compound	space group	case	method	remark	result
a (001) superlattice of rutile TiO2 and ZrO2	-	2 and 1 cation planes in turn, stress-free, space group Cmcm, the ideal rutile cell's axes a ≤ b, single domain at 0 K and fixed strain	LDA	the same calculation in r2SCAN+rVV10 missed its lab check; the rutile cell can't hold a distortion that may lower it; undoped rutile TiO2 comes out much too soft	mean static permittivity 184; static permittivity normal to the layers 101; static permittivity along a 225; static permittivity along b 225; static permittivity along c 101
HCO on Cl-precovered Mo(110) (5.3 Cl/nm²)	-	in-plane cell area 1.12 nm²	RPBE//rev-vdW-DF2	the same calculation in rev-vdW-DF2 missed its lab check on clean surfaces; the layer rearranges into a higher form than its reference, and a lower one may exist	formation energy (against CH4(g), H2O(g) and H2(g)) 1.58 eV; change in adsorption energy from the clean surface (positive if weaker) 0.62 eV
parallel bilayer of Bi2Se3 on InSe in AbbA CaBcA stacking	-	atomic planes listed from the bottom, A/B/C for anions, layers strained to share one in-plane unit cell	HSE06-D3(BJ) on r2SCAN+rVV10 geometries	not checked against measurements; sensitive to the layer spacing, which this method didn't relax	energy relative to AbbA BcAbC stacking -2.40 meV per unit cell
amorphous InGaZnO4	-	O atom (bonded to 1 In and 2 Ga; 2.83 Å from the defect) at an O vacancy holding two H (charge 0; as two H on metals; the missing O was bonded to 2 In and 1 Ga; nearest metals In at 2.0 Å, Ga at 2.0 Å, In at 2.9 Å, Ga at 3.6 Å and Ga at 3.9 Å)	LAK on r2SCAN geometries	such values missed their lab check; a learned potential made the glass; includes a lasting rearrangement of the glass	quadrupole coupling C_Q of ¹⁷O 6.07 MHz
gaseous Si(SiH3)F⁺	-	doublet, cation of: fluoro(silyl)silicon	ωB97X-D3(BJ)	-	Hirshfeld charge on the central Si atom 0.70 e; Hirshfeld charge on the silyl ligand 0.41 e; Hirshfeld charge on the F atom -0.11 e; Hirshfeld spin population on the central Si atom 0.62; Hirshfeld spin population on the silyl ligand 0.32; Hirshfeld spin population on the F atom 0.06
amorphous In-Ga-Zn oxide (In:Ga:Zn = 5:1:6)	-	Zn atom (bonded to 4 O; 2.80 Å from the defect) at an O vacancy (charge +2; the missing O was bonded to 1 In, 1 Ga and 2 Zn; nearest metals In at 2.2 Å, Zn at 2.6 Å, Zn at 2.8 Å, Ga at 2.9 Å and Zn at 3.0 Å)	LAK on r2SCAN geometries	such values missed their lab check; a learned potential made the glass; the structure isn't a minimum in HSE06	quadrupole coupling C_Q of ⁶⁷Zn 30.4 MHz
Fe–Ag pair (neutral atoms, isolated)	-	different orbitals for different spins, lowest state found	scalar-relativistic LDA	unlike r2SCAN's	net number of unpaired spins (1.5 Å apart) 3; net number of unpaired spins (1.6 Å apart) 3; net number of unpaired spins (1.8 Å apart) 3
substitutional chlorine impurity (Cl_O) in an amorphous oxide of In and Ga in the atomic ratio 1:1	-	-	DD-PBE0	a learned potential made the glass; not checked against measurements; some of its traps are shallow in r2SCAN, and may ionise in a larger cell	standard deviation over sites of the transition level (+1/-1) 0.38 eV
one Li atom on free-standing monolayer 1H-MoS2 with one S vacancy in the upper face, at 2% biaxial tension	-	-	r2SCAN+rVV10	this method missed its lab check	binding energy (at its deepest site, against the free atom, positive if bound) 2.87 eV; energy relative to the free atom (at the transition state for passing through) 1.31 eV; energy relative to bulk Li (at its deepest site) -1.25 eV; energy relative to bulk Li (at the transition state for passing through) 2.93 eV; energy relative to an adatom on the pristine sheet (at its deepest site) -0.64 eV; energy relative to an adatom on the pristine sheet (at the transition state for passing through) 3.54 eV
(100)-oriented titanium monosilicide surface	Pnma	outer planes as cut: Ti/Ti/Si/Si at depths of 0.0/1.0/1.8/2.4 Å, axes: 6.5 × 3.6 × 5.0 Å	optB88-vdW//rev-vdW-DF2	not checked against measurements	work function 3.88 eV
gas-phase ligand exchange MoH2Cp2 + Al(CH3)2Cl → MoHCp2Cl + AlH(CH3)2	-	-	ωB97M-V//ωB97X-D3(BJ)	not checked against measurements	reaction enthalpy at 298 K 111.9 kJ/mol; Gibbs energy of reaction at 100 °C and 1 bar 111.3 kJ/mol; Gibbs energy of reaction at 200 °C and 1 bar 111.3 kJ/mol; Gibbs energy of reaction at 300 °C and 1 bar 111.3 kJ/mol; Gibbs energy of reaction at 400 °C and 1 bar 111.3 kJ/mol
zinc-blende indium(III) arsenide	-	Te dopant on an As site ($\mathrm{Te_{As}}$), defect charge +1, conc. 1E20 cm-3, temp. 300 K, relaxation-time approx., w/o free-carrier scattering	HSE06 (partly with r2SCAN force constants) + T-matrix and Boltzmann transport	the same calculation in r2SCAN missed its lab check on dopants that give free carriers; the defect's scattering is probably a little low	phonon frequency (below which 50% of the heat is carried) 1.0 THz; phonon mean free path (below which 50% of the heat is carried) 430 nm
gas-phase dissociative ionization e⁻ + GeMe3I → GeMe3 + I⁺ + 2 e⁻	-	-	B2GP-PLYP-D3(BJ)//ωB97X-D3(BJ)	not checked against measurements	thermochemical threshold energy at 0 K 13.49 eV
organosilicate glass (SiCOH) with 25% of its bridges as Si-CH$_2$-Si (Si$_{32}$C$_{16}$O$_{48}$H$_{32}$ model)	-	one CO molecule	rev-vdW-DF2 on r2SCAN+rVV10 geometries	not checked against measurements; the glass is a bond-switching model; in some cells the top is approximate, as no saddle converged	barrier to permeation (highest point of the easiest path through the glass, relative to the free gas, median over 5 cells) 0.64 eV; barrier to diffusion (highest point of the easiest path through the glass, relative to the lowest site, median over 5 cells) 0.92 eV
contact between two (111) faces of Al$_3$Sc in the L12 structure with 3.5 oxygen atoms per square nanometer in between	-	stacking from bottom to top, close-packed rows parallel, leads aligned	LAK + Landauer transport	the same calculation in r2SCAN missed its lab check on sharp joins of pure metals; an idealized interface	specific resistance 1.19 fΩ m²; mean electron reflection probability 39.1 %; Landauer conductance per area 0.3287 ×10¹⁵ S/m²
inner-sphere complexation of [TiF(H$_2$O)$_5$]²⁺ with F⁻ in water to give [TiF$_2$(H$_2$O)$_4$]⁺ and H$_2$O	-	-	LC-ωPBE-D3(BJ)/SMD//B3LYP-D4 with no outer waters	the same calculation in ωB97M-V/SMD missed its lab check; the method's mean absolute error on like measurements is 8.8 log units	log10 of the binding constant at 25 °C 21.4
perovskite SrTiO3 with 2 N for O and 1 O vacancy in 8 formula units	-	lowest arrangement found, stress-free, space group Pm, pseudocubic axes a ≤ b ≤ c, single domain at 0 K and fixed strain	r2SCAN+rVV10 with PBEsol's Born charges and ε∞	this method missed its lab check; functionals disagree on whether it's polar; the cell is polar, so this may be a frozen ferroelectric's response; omits the quantum motion that keeps real SrTiO3 non-polar	permittivity between fields of ±1 MV/cm (along b) 140; polarization induced by 1 MV/cm (along b, in the stiffer sense) 10.73 μC/cm²; energy density stored at 1 MV/cm (along b, in the stiffer sense) 4.41 J/cm³; polarization induced by 1 MV/cm (along b, in the softer sense) 13.90 μC/cm²; energy density stored at 1 MV/cm (along b, in the softer sense) 4.48 J/cm³
O adatom on free-standing monolayer InSe	-	-	HSE06	the same atoms are lower as another defect; such sites, shapes and spins missed their lab check	net spin moment (charge +2) 0.0 μB; distance from the O atom to its nearest neighbour, Se (charge +2) 1.79 Å; height of the O atom above the sheet's outer atomic plane (charge +2) 0.83 Å; Bader charge of the O atom (charge +2) -1.05 e; net spin moment (charge +1) 1 μB; distance from the O atom to its nearest neighbour, Se (charge +1) 1.74 Å
dissociation C$_7$H$_6$O$_3$ ⇌ C$_7$H$_5$O$_3$⁻ + H⁺ in water	-	ligand, in any protonation state: salicylate	ωB97M-V/SMD//B3LYP-D4 with 12 explicit outer waters plus a DLPNO-CCSD(T) correction found without them	the method's mean absolute error on like measurements is 1.0 log units	pKa at 25 °C 2.8
dissociation of adsorbed CCHCH$_2$CH(O)CHC into adsorbed CCHCH(O)CH$_2$CC and H on W(110)	-	-	harmonic transition-state theory on r2SCAN+rVV10//rev-vdW-DF2	the same calculation in rev-vdW-DF2 missed its lab check on barriers	log10 of the forward rate constant in s⁻¹ (200 °C) 9.1; log10 of the forward rate constant in s⁻¹ (300 °C) 9.8; log10 of the forward rate constant in s⁻¹ (400 °C) 10.3; log10 of the backward rate constant in s⁻¹ (300 °C, per site at unit coverages) -1.2
ZnMe2 adsorbed on Ru(0001), with a quarter layer of O in hcp hollows (2×2)	-	0.99 intact molecules per nm²	vdW-DF2	not checked against measurements; at best metastable, as a reacted form is lower in r2SCAN+rVV10	adsorption energy (negative if bound) -0.50 eV
wurtzite-structure ZnO containing 25 at.% lithium and 25 at.% indium relative to total cations	-	fully relaxed, single Zn$_{24}$Li$_{12}$In$_{12}$O$_{48}$ SQS	HSE06	not checked against measurements	static permittivity perpendicular to c (at fixed strain) 10.24; static permittivity along c (at fixed strain) 13.65
gaseous SiCl2(OiPr)	-	name: dichloro(isopropoxo)silicon	ωB97X-D3(BJ)	-	Hirshfeld charge on the Si atom 0.33 e; least positive Hirshfeld charge on one Cl atom -0.13 e; most positive Hirshfeld charge on one Cl atom -0.12 e; Hirshfeld charge on the isopropoxo ligand -0.09 e; Hirshfeld spin population on the Si atom 0.66; Hirshfeld spin population on each Cl atom 0.11
N–Na pair (neutral atoms, isolated)	-	lowest-energy state found, zero impact parameter, as a function of c.m. collision energy	scalar-relativistic PBE0	not checked against measurements	distance of closest approach (at 1000 eV) 0.277 Å; distance of closest approach (at 3000 eV) 0.1523 Å
anatase TiO$_2$ supercell of 8 formula units with 1 Zn and 2 Sb substituting for Ti	-	lowest-energy config. found, stress σ = 0, s.g. P2, ideal anatase axes a ≤ b	PBEsol on r2SCAN+rVV10 geometries	not checked against measurements	mean Born effective charge of Ti along a 5.72 e; mean Born effective charge of Ti along b 5.72 e; mean Born effective charge of Ti along c 5.15 e; mean Born effective charge of Sb along a 5.75 e; mean Born effective charge of Sb along b 5.75 e; mean Born effective charge of Sb along c 4.95 e
loss of one Cl atom from adsorbed AlClI$_3$ to the Al/Ni-terminated NiAl(110) surface, leaving AlI$_3$* and Cl*	-	-	RPBE//rev-vdW-DF2	an adsorbate has partly split; no saddle was found on the path	energy of the proposed path's top above the adsorbed reactant 0.74 eV
Si–O bond scission by the HF$_2$⁻ ion in water for the SiH(OSiH$_3$)$_2$–OSiH$_3$ cluster model of hydrogen silsesquioxane (HSQ)	-	3 further explicit waters, etchant at 1 mol/L	ωB97M-V/C-PCM//B3LYP-D4	this method missed its lab check	Gibbs energy of the reactant complex relative to the separated reactants (25 °C) 43.5 kJ/mol; Gibbs energy of the product complex relative to the separated reactants (25 °C) 17.2 kJ/mol
acid dissociation [BiCl(H2O)7]²⁺ ⇌ [BiCl(OH)(H2O)4]⁺ + 2 H2O + H⁺ in water	-	-	PBE0-D3(BJ)/SMD//B3LYP-D4 with 12 explicit outer waters	the same calculation in ωB97M-V/SMD missed its lab check; the method's mean absolute error on like measurements is 2.2 log units	pKa at 25 °C -0.6
wurtzite gallium(III) nitride	-	Os dopant on a Ga site ($\mathrm{Os_{Ga}}$), N↑ − N↓ equivalent to 0 μB at q = +1 and 1 μB at q = 0	DD-r2SCAN	such values missed their lab check	vertical photoionization energy (electron release from charge 0) 1.33 eV; vertical emission energy if radiative (hole capture at charge 0) 2.36 eV; vertical photoionization energy (hole release from charge +1) 3.68 eV
O⁺ elimination from ReO$_2$Cl$_3$⁺ in vacuum to yield ReOCl$_3$	-	-	ωB97M-V//ωB97X-D3(BJ)	not checked against measurements	dissociation energy at 0 K 7.55 eV
clean Ge(001)-(2×1) under −3.0% biaxial strain	-	reaction SiH2Cl2(g) → SiHCl2* + H* (dissociative adsorption) at the two atoms of one dimer (bare Ge and bare Ge), A = 2.41 nm² per surface cell	transition-state theory on RPBE//r2SCAN+rVV10	r2SCAN+rVV10 missed its lab check on barriers	log10 of the rate of crossing the barrier in s⁻¹ (from the gas at 1 Torr, per free site, 300 °C) -6.7; log10 of the rate of crossing the barrier in s⁻¹ (from the gas at 1 Torr, per free site, 400 °C) -5.5; log10 of the rate of crossing the barrier in s⁻¹ (from the gas at 1 Torr, per free site, 500 °C) -4.5
(101) face of alpha-cristobalite (SiO$_2$) bearing 4.9 NH$_2$ groups per square nanometer	-	surface N atom (bonded to H and Si, and to Hf of the adsorbate; 0.4 Å below the adsorbate-free surface's top heavy atom) beside the adsorbed product of the step N-H* + HfCl4 → N-HfCl3* + HCl, surface concentration Γ = 0.61 nm⁻²	PBEsol ΔSCF on r2SCAN+rVV10 geometries	its lab check passed, but had no case like this; one of several forms of this termination; the surface is metastable, as it has a lower form; the product may have lower forms	core-level N 1s binding energy (from the vacuum level of the adsorbate-free surface, calibrated to one measured line) 401.51 eV